PBE gives C$_{5}$Si$_{4}$Zr in #160 a calculated minimum direct band gap of 1.29 eV. HSE06 predicts that LaOPZn in #129 has a calculated minimum direct band gap of 1.41 eV. In experiments on it, the band gap is 1.5 eV (approximate). r2SCAN+rVV10 predicts that the barium magnesium antimonide BaMg$_{2}$Sb$_{2}$ in #164 has a calculated minimum direct band gap of 1.93 eV. r2SCAN predicts that CaCoFe$_{3}$Na$_{3}$O$_{8}$ in #1 has a calculated minimum direct band gap of 1.01 eV.